DFT results

We ran r2SCAN on HSE06 geometries on the scandium-fluorine pair (Sc_Si–F_i) in 4H-silicon carbide (P6_3mc, No. 186) (4H polytype, charge +1, spin 1/2, on the quasi-cubic site of Si, about Cs symmetry, nucleus: C with 4 Si at 1.87 to 1.90 Å, 2.75 Å from the atom with the most spin, mean of 2 alike) (remark: in a test radical the isotropic part was over 25% off the all-electron value) and found that its isotropic ¹³C hyperfine coupling a is 16.1 MHz and its axial ¹³C hyperfine coupling b (A∥ = a + 2b) is 6.54 MHz.